DFT-PBE run on fcc nickel finished: D(E) averaged from about 0.2 eV below to about 0.2 eV above EF = 1.696 states/eV per atom, mean Fermi speed = 2.814 10⁵ m/s, spin polarization around the Fermi energy = -79.52 %, G_VRH = 97.65 GPa, Young's modulus (Voigt–Reuss–Hill average) = 252.9 GPa, elastic stiffness c11 = 287.0 GPa; vs measured: shear modulus 79.3 GPa (cold drawn), Young's modulus 214 GPa (cold drawn), C11 246.5 GPa (fcc)
DFT (LDA) run on trigonal ordered In0.5Ga0.5Bi (P3m1) finished: frequency of the lowest Γ-point optical mode (negative values denote imaginary frequencies) = 20.91 cm^-1
DFT-PBEsol run on rhombohedral ordered Cd0.6Zn0.4Se (R3m), +1.5% biaxial strain in the (11-20) plane finished: atomic volume = 26 A^3/atom
LAK run on Mn4InAlB4 (Cmmm) finished: D(E) averaged from about 0.2 eV below to about 0.2 eV above EF = 0.372 states/eV per atom, spin polarization around the Fermi energy = -55.22 %, maximum site-projected spin moment = 2.942 μB
PBE+D3(BJ) run on orthorhombic Pt3Ni2Ge2Si3 (Cmmm), at 8 GPa finished: atomic volume = 14 A^3/atom
DFT-PBE run on tetragonal ordered MnSe0.5Te0.5 (P-4m2), on the lattice of Zn2SeTe finished: mean Fermi speed = 2.413 10⁵ m/s, spin polarization around the Fermi energy = -35.89 %, maximum site-projected spin moment = 4.145 μB
PBE+D3(BJ) run on rhombohedral ordered BiSbS1.5Te1.5 (R3m), +2% biaxial strain in the (001) plane finished: calculated band gap = 0.3 eV
optB86b-vdW run on RbWAs2F (P4/mmm) finished: formation energy from the elements = -0.5 eV per atom
DFT-r2SCAN run on BiSbSTe2, two-dimensional (2D) nanosheet (remark: doubtful) finished: electron affinity (EA) = 4.7 eV
LAK run on Ta2Nb3N5 (R-3m), at 20 GPa finished: atomic volume = 10 A^3/atom
HSE06@PBE run on rhombohedral aluminum oxide (R3m), +1.6% uniaxial strain along [0001] finished: calculated direct band gap = 5.706 eV; vs measured: unstrained Al2O3 (α, R-3c): band gap 8.7 eV (single crystal)
DFT-PBEsol run on Mg2H2SiO5 (Imm2) finished: a = 8.502 angstrom, lattice parameter b = 10.79 angstrom, lattice parameter c = 5.043 angstrom, density ρ = 2.278 g/cm3, mean nearest-neighbour distance = 1.470 angstrom